When an Y$_4$Ni$_3$Al(011) slab [Pmm2, No. 25] (outermost layer Y, subsurface Al) is calculated with r2SCAN, the workfunction is 3.59 eV.
We ran r2SCAN on a Mg$_5$Rh(20-1) slab [C2/m, No. 12] (outermost layer a half-occupied layer of Mg, subsurface Mg and Mg) and found that its workfunction is 3.35 eV.
When a Mo$_5$Ge$_3$(110) slab [I4/mcm, No. 140] (outermost layer a half-occupied layer of Ge, subsurface 2 Mo) is calculated with r2SCAN, the workfunction is 4.74 eV.
When a CaCu5-type YbNi$_5$(10-11) slab (outermost layer a half-occupied layer of Ni, subsurface YbNi$_2$) is calculated with r2SCAN, the workfunction is 3.89 eV.
We ran r2SCAN on the (10-11) surface of CaAu3Al7 [R-3c] (ending in AuAl over Ca) and found that its workfunction is 3.85 eV.
We ran r2SCAN on a SrCuSn$_2$(100) slab [Cmcm, No. 63] (outermost layer SrCuSn$_2$, subsurface SrCuSn$_2$) and found that its workfunction is 3.47 eV.
We ran r2SCAN on the (001) surface of Y2NiCu [Amm2] (ending in Y over Ni) and found that its workfunction is 2.98 eV.
When a BiMn$_7$O$_{12}$(20-1) slab [Cm, No. 8] (outermost layer 2 O, subsurface Mn$_4$O) is calculated with r2SCAN, the workfunction is 5.10 eV.
When the (110) surface of Te [C2/m] (ending in Te over Te and Te) is calculated with r2SCAN+rVV10, the workfunction is 4.73 eV. In the lab, Te (A8, P3121) shows a work function of 4.73 eV (thermionic).
When a Bi$_2$NiO$_6$(001) slab [P4$_2$/mnm, No. 136] (outermost layer NiO$_2$, subsurface BiO$_2$) is calculated with r2SCAN, the workfunction is 6.76 eV.
When a CaNiIn$_4$(010) slab [Cmcm, No. 63] (outermost layer 2 In, subsurface In) is calculated with r2SCAN, the workfunction is 4.03 eV.
When a TmMgGa(10-10) slab [P-62m, No. 189] (outermost layer Mg, subsurface Ga) is calculated with r2SCAN, the workfunction is 3.95 eV.
We ran r2SCAN on a beta′-Mg$_9$Si$_5$(0001) slab (outermost layer Si, subsurface Mg$_3$Si) and found that its workfunction is 3.55 eV.
We ran r2SCAN+rVV10 on an Ag$_3$SbTe$_4$(100) slab [C2/m, No. 12] (outermost layer Ag$_2$Te$_2$, subsurface AgSbTe$_2$) and found that its workfunction is 4.98 eV.
When a C15 CaPt$_2$(111) slab (outermost layer Pt, subsurface Ca) is calculated with r2SCAN, the workfunction is 3.69 eV.
When a Cu$_3$O$_2$(01-12) slab [R-3m, No. 166] (outermost layer O, subsurface 2 Cu) is calculated with r2SCAN, the workfunction is 5.69 eV.
When the (10-11) surface of La5Pb3 [P63/mcm] (ending in La over Pb) is calculated with r2SCAN, the workfunction is 2.95 eV.
When a MnCo$_5$Al$_4$(100) slab [P4/mmm, No. 123] (outermost layer MnAl$_4$, subsurface 5 Co) is calculated with r2SCAN, the workfunction is 3.63 eV.
We ran r2SCAN on the (001) surface of Ta6S [C2/c] (ending in TaS over Ta) and found that its workfunction is 4.08 eV.
When the (111) surface of HfSn [P213] (ending in half a plane of Sn over 3 Hf) is calculated with r2SCAN, the workfunction is 3.97 eV.
When a Li$_2$Pt(11-20) slab [P6/mmm, No. 191] (outermost layer a half-occupied layer of Li$_2$Pt, subsurface Li$_2$Pt) is calculated with r2SCAN, the workfunction is 3.08 eV.
We ran r2SCAN on a Ca$_2$AuZn(011) slab [Amm2, No. 38] (outermost layer Ca, subsurface Au) and found that its workfunction is 2.53 eV.
We ran r2SCAN on an Y$_4$C$_3$(110) slab [I-43d, No. 220] (outermost layer a half-occupied layer of Y, subsurface Y) and found that its workfunction is 2.91 eV.
When a NiCu(10-11) slab [R-3m, No. 166] (outermost layer Cu, subsurface Ni) is calculated with r2SCAN, the workfunction is 4.62 eV.
We ran r2SCAN on an Y$_3$Rh$_2$AgIn$_3$(11-21) slab [P-62m, No. 189] (outermost layer a half-occupied layer of Ag, subsurface 2 Rh) and found that its workfunction is 3.71 eV.
When the (001) surface of Sr4Ti3IrO12 [P4/m] (ending in Ti2O4 over Sr2O2) is calculated with r2SCAN, the workfunction is 5.32 eV.
We ran r2SCAN on the (011) surface of RbCuPdF5 [Imma] (ending in half a plane of Cu over RbF2) and found that its workfunction is 5.03 eV.
We ran r2SCAN on a La$_5$NiGa$_2$(110) slab [Pbam, No. 55] (outermost layer LaGa, subsurface La) and found that its workfunction is 2.80 eV.
When a La$_2$Rh$_2$In(110) slab [P4/mbm, No. 127] (outermost layer La, subsurface 2 In) is calculated with r2SCAN, the workfunction is 2.85 eV.
We ran r2SCAN on a CrGa(10-11) slab [R-3m, No. 166] (outermost layer Cr, subsurface Cr$_2$Ga) and found that its workfunction is 3.89 eV.
When a Co$_3$Ge$_4$(100) slab [C2/m, No. 12] (outermost layer a half-occupied layer of Ge, subsurface Ge and Co) is calculated with r2SCAN, the workfunction is 4.70 eV.
When a MoZn$_6$(100) slab [Fm-3m, No. 225] (outermost layer MoZn$_2$, subsurface 4 Zn) is calculated with r2SCAN, the workfunction is 4.15 eV.